DFT results

With r²SCAN, we obtain for a periodically ordered alloy containing 1 O_N per 8 N lattice sites in AlN (aluminum nitride) (P63mc, no. 186) (wurtzite structure, neutral Al8N7O cell of symmetry P1, in tension along [0001], other stresses relaxed) (remark: the cell distorts with no load, and only one orientation of that was followed; a metastable form, as the cell has a lower one with no load) a distance between the Al-N neighbours that the load stretches most (at 0% tensile strain) of 1.912 Å, a distance between the Al-N neighbours that the load stretches most (at 1% tensile strain) of 1.922 Å, a distance between the Al-N neighbours that the load stretches most (at 2.5% tensile strain) of 1.939 Å, a distance between the Al-N neighbours that the load stretches most (at 5% tensile strain) of 1.973 Å, a distance between the Al-N neighbours that the load stretches most (at 7.5% tensile strain) of 2.017 Å and a distance between the Al-N neighbours that the load stretches most (at 10% tensile strain) of 2.077 Å.